DFT results

With r²SCAN, we obtain for FeMnB3 (space group Cmcm, orthorhombic) a magnitude of the spin-spiral wave vector q of 518 ° per nm, a modulation period of the spiral spin structure of 7 Å and an angular deviation δθ from collinearity for the nearest twisted spin pair in the magnetic spiral of 76 degrees. Calculations on a neutral missing Ga atom (VGa) in Ga2BaAs2 (space group P21/c, monoclinic) (Ga-rich) with r2SCAN+rVV10 yield a defect formation energy of 2.41 eV. Calculations on Al20Gd12O47S (space group P1, triclinic) with r²SCAN yield a formation energy from the elements of -3.46 eV atom⁻¹. With r²SCAN, we obtain for ordered Mg0.5Hg0.25Cd0.25S (space group I-42m, tetragonal) a bulk modulus K of 59 GPa. Calculations on NbCr11Si24 (space group F222) with r2SCANh yield a max. atomic moment of 0.36 μB and a saturation magnetization of 0.03 T. With r²SCAN, we obtain for Nd2OsSi2 (space group C2/m) a V/N of 21.6 Å3/atom. With HSE, we obtain for Ca5Ge2N6 (space group C2/c, monoclinic) a calculated E_gap of 3.19 eV. Calculations on AlZn5La2 (space group Amm2, orthorhombic) with r²SCAN yield a bulk modulus K of 68 GPa. With r²SCAN, we obtain for a neutral missing Se atom (VSe) in RuAsSe (space group P21/c, monoclinic) (Se-rich) a defect formation energy of 3.87 eV. With r2SCAN+rVV10, we obtain for WBi5Ag18Se18 (space group P1, triclinic) a V/N of 23.4 Å3/atom. With HSE06 with spin-orbit coupling where it matters, at 300 K, we obtain for Y3TlO6 (space group R-3, rhombohedral) a conduction-band DOS effective mass from HSE06 of 0.55 mₑ. With rev-vdW-DF2, we obtain for InAsSe3 (space group Cmc21) a formation energy from the elements of -0.31 eV atom⁻¹. Calculations on the (100) face of Cu2Pt5Y3 (space group P4/mbm, tetragonal) with r²SCAN yield an electron work function of 3.67 eV. Calculations on In2TeSe2 (space group I41md, tetragonal) with r2SCANh yield a calculated minimum direct band gap of 2.33 eV, a mass per unit volume of 4.86 g/cm^3 and an energy relative to the most stable decomposition products of -9 meV atom⁻¹. Calculations on β-AlLuB4 with r²SCAN yield a mass per unit volume of 6.95 g/cm^3, an energy relative to the most stable decomposition products of -39 meV atom⁻¹, an atomisation energy per atom of 5.98 eV atom⁻¹ and a total DOS at the Fermi energy of 0.11 per eV per atom. With r²SCAN, we obtain for the (10-1) face of NiTaRb2Se4 (space group Fddd, orthorhombic) a γ_surf of 0.15 J/m^2. Calculations on BeV20Si4C7 (space group Cmm2, orthorhombic) with r²SCAN yield a magnetic moment per atom of 0.00 Bohr magnetons per atom. With r2SCAN+rVV10, we obtain for Li5Sn2Bi (space group P-3m1) a formation energy from the elements of -0.41 eV atom⁻¹. Calculations on monoclinic FeAsO4 (space group P21/c) with HSE06, on the structure from r2SCAN+rVV10 yield a high-frequency dielectric constant of 3.74. Calculations on the (20-1) face of Sc8YLa7O24 (space group Cm, monoclinic) with r²SCAN yield a γ_surf of 1.34 J/m^2. With r2SCAN+U, we obtain for LiUO3 (space group R3c) a magnetic moment per atom of 0.00 Bohr magnetons per atom. With the study of a defect (r2SCAN+rVV10, against HSE06's band edges), we obtain for a Co interstitial (Co_i) in AlMg2AgTe4 (space group I-42m, tetragonal) an energy of formation of the defect with the Fermi energy at the gap centre, in the growth limit that favours it of 2.10 eV and an energy to form the interstitial from its elemental reservoir at a mid-gap Fermi level of 2.07 eV. Calculations on a neutral Se vacancy in K2SnSe3 (space group P21/c) (Se-rich) with r²SCAN yield a defect formation energy of 1.27 eV. Calculations on SnY27N26 (space group Fm-3m, cubic) with r2SCANh yield a formation energy from the elements of -1.80 eV atom⁻¹. Calculations on LaTl3O6 (space group Ia-3, cubic) with HSE yield a calculated minimum direct band gap of 1.33 eV and a calculated band-gap energy (incl. SOC) of 1.29 eV. With r2SCAN+rVV10, we obtain for MgCaO2 (space group R-3m, rhombohedral) a bulk modulus K of 139 GPa. With r²SCAN, we obtain for the (10-1) face of CdKGe (space group P21/c, monoclinic) a γ_surf of 0.36 J/m^2. Calculations on SnZnSrSe4 (space group Ama2, orthorhombic) with r²SCAN yield a V/N of 28.6 Å3/atom. Calculations on WInO4 (space group Cmmm, orthorhombic) with r2SCAN+U yield a bulk modulus K of 214 GPa. Calculations on NiP (space group Pbca) with r²SCAN yield a shear modulus G of 79 GPa and a Young's modulus E of 204 GPa. Calculations on Cu5Ba2Si4 (space group C2/m, monoclinic) with r²SCAN yield a bulk modulus K of 69 GPa. With r²SCAN, we obtain for Ni4ScP2 (space group P42/mnm, tetragonal) an elongation of the equilibrium crystal habit of 1, a flatness of the Wulff polyhedron of 1.05, a Wulff-shape surface energy Σγ_hkl A_hkl/ΣA_hkl of 1.82 J/m^2, a formation energy of a 5 nm nanoparticle of -0.688 eV atom⁻¹, a sphericity Ψ of the equilibrium particle shape of 0.95 and a contribution of {001} to the surface area of the equilibrium crystal shape (ECS) of 3.7 %.